Simulation summary

## Au2O3 [Fdd2, No. 43]
r2SCAN+rVV10 results
formation energy from the elements: -0.17 eV atom⁻¹
measured: formation enthalpy = -3 kcal/mol

## NbXeBr5 [P-1, No. 2]
DFT-HSE06 results
calculated minimum direct energy gap: 2.65 eV

## RbScS2 [R-3m]
DFT-r2SCAN results
crystallographic density Dx: 3.32 g/cm^3
E_coh: 4.67 eV atom⁻¹

## Rb2LiVF6 [Fm-3m, No. 225]
r2SCAN+U results
formation energy from the elements: -3.20 eV atom⁻¹

## Ta4B15 [P-6m2, No. 187]
DFT-r2SCAN results
cell volume per atom: 8.3 Å3/atom

## SrCd2TeO6 [Pc, No. 7]
r2SCAN+rVV10 results
crystallographic density Dx: 6.83 g/cm^3
energy above the convex hull of competing phases: 20 meV/atom
E_coh: 4.21 eV atom⁻¹

## LiBH4 [Cc, No. 9]
DFT-r2SCAN results
cell volume per atom: 8.2 Å3/atom

## Pb2TeBr2 [R-3m]
vdW-DF-cx results
E_exf: 12.8 meV/Å²

## Cr2F5 [Imma, No. 74]
DFT-PBE results
total magnetic moment per atom: 0.00 μ_B/atom

## Ag2PS3 [C2/m, No. 12]
r2SCANh results
calculated minimum direct energy gap: 2.79 eV
crystallographic density Dx: 4.10 g/cm^3
energy above the convex hull of competing phases: 42 meV/atom

## PdAu2Cl4 [P-1, No. 2]
DFT-HSE06 results
calculated minimum direct energy gap: 2.25 eV

## Ni2FeSe4 [C2/m]
DFT-r2SCAN results
crystallographic density Dx: 6.50 g/cm^3
energy above the convex hull of competing phases: 44 meV/atom
E_coh: 3.78 eV atom⁻¹
D(EF): 0.44 per eV per atom

## Hg2RhTaO6 [C2/m, No. 12]
DFT-r2SCAN results
formation energy from the elements: -1.40 eV atom⁻¹

## Li2SrSiS4 [I-42m, No. 121]
r2SCANh results
cell volume per atom: 20.4 Å3/atom

## Co4Fe5Ga3O16 [Pm, No. 6]
r2SCAN+U results
total magnetic moment per atom: 1.11 μ_B/atom

## NbSi2CN3 [P3m1, No. 156]
r2SCAN+rVV10 results
formation energy from the elements: -0.75 eV atom⁻¹